r2SCAN+rVV10 with independent particles and r2SCAN+rVV10's gap predicts that InCdLuSe3 (No. 63) has an ε∞ (IPA) of 8.96 and a polarization anisotropy of the absorption onset of 0.46 eV. DFT-r2SCAN predicts that thallium(I) borohydride (No. 186) has a cell volume per atom of 13.0 Å3/atom. DFT-r2SCAN predicts that lithium hydrosulfide (No. 40) has a static εr of 4.9. DFT-r2SCAN predicts that TiGa2ZnN4 (No. 4) has a density of 5.49 g/cc, an energy relative to the most stable decomposition products of 15 meV/atom and a crystal binding energy relative to isolated atoms of 4.72 eV per atom. DFT-r2SCAN gives Pt3Y4Si (No. 26) a formation enthalpy of -1.21 eV per atom. DFT-r2SCAN predicts that beta-tricopper antimonide has a current spin polarization (I_maj − I_min)/(I_maj + I_min) of 0.0 %, a smallest unscreened plasma frequency for any polarisation direction of 4.81 eV, a highest Drude plasma frequency along any direction of 4.81 eV, a ρλ figure of merit of 16.6 10⁻¹⁶ Ω m², a minimum ρλ over the transport axes of 16.6 10⁻¹⁶ Ω m² and a ρλ figure of merit along the least favorable axis of 16.6 10⁻¹⁶ Ω m². mBJ gives SnPdYLi (No. 216) a theoretical Eg^dir − Eg (mBJ) of 0.55 eV. DFT-r2SCAN gives AgTl3O2 (No. 72) a formation enthalpy of -0.34 eV per atom.